DFT results

Q: What does r2SCAN+rVV10 give for C13H11NSSe (P-1)?
A: The 45 component of the elastic stiffness tensor in Voigt notation is 2.7 GPa, the 46 component of the elastic stiffness tensor in Voigt notation is 1.3 GPa and the 56 component of the elastic stiffness tensor in Voigt notation is 3.0 GPa.

Task: estimate the r2SCAN+rVV10 result for WOF4 (I4).
Answer: 16 component of the elastic stiffness tensor in Voigt notation 2.6 GPa

Task: estimate the DFT-r2SCAN result for Sr3Zn4Si2 (C2/m).
Answer: 11 component of the elastic stiffness tensor in Voigt notation 82.9 GPa, 12 component of the elastic stiffness tensor in Voigt notation 28.7 GPa, 13 component of the elastic stiffness tensor in Voigt notation 26.3 GPa, 22 component of the elastic stiffness tensor in Voigt notation 111 GPa, 23 component of the elastic stiffness tensor in Voigt notation 29.4 GPa and 33 component of the elastic stiffness tensor in Voigt notation 92.0 GPa

Q: What does DFT-r2SCAN give for Ti8C3N4 (C2/m)?
A: The 44 component of the elastic stiffness tensor in Voigt notation is 174 GPa, the 55 component of the elastic stiffness tensor in Voigt notation is 178 GPa, the 66 component of the elastic stiffness tensor in Voigt notation is 177 GPa, the 15 component of the elastic stiffness tensor in Voigt notation is 0.5 GPa, the 25 component of the elastic stiffness tensor in Voigt notation is -0.1 GPa and the 35 component of the elastic stiffness tensor in Voigt notation is 1.2 GPa.

Q: What does r2SCAN+U give for CaMo2O2(PO4)2 (C2/c)?
A: The 44 component of the elastic stiffness tensor in Voigt notation is 57.9 GPa, the 55 component of the elastic stiffness tensor in Voigt notation is 72.0 GPa, the 66 component of the elastic stiffness tensor in Voigt notation is 108 GPa, the 15 component of the elastic stiffness tensor in Voigt notation is -5.9 GPa, the 25 component of the elastic stiffness tensor in Voigt notation is -5.3 GPa and the 35 component of the elastic stiffness tensor in Voigt notation is 0.7 GPa.

Task: estimate the DFT-r2SCAN result for NdRhIn5 (P4/mmm).
Answer: 11 component of the elastic stiffness tensor in Voigt notation 141 GPa, 12 component of the elastic stiffness tensor in Voigt notation 39.3 GPa, 13 component of the elastic stiffness tensor in Voigt notation 48.0 GPa, 33 component of the elastic stiffness tensor in Voigt notation 137 GPa, 44 component of the elastic stiffness tensor in Voigt notation 39.0 GPa and 66 component of the elastic stiffness tensor in Voigt notation 38.6 GPa

Q: What does DFT-r2SCAN give for Cu2MnGaSe4 (I-4)?
A: The 16 component of the elastic stiffness tensor in Voigt notation is 0.6 GPa.

Q: What does DFT-r2SCAN give for FeAs4 (C2221)?
A: The 44 component of the elastic stiffness tensor in Voigt notation is 56.1 GPa, the 55 component of the elastic stiffness tensor in Voigt notation is 79.1 GPa and the 66 component of the elastic stiffness tensor in Voigt notation is 114 GPa.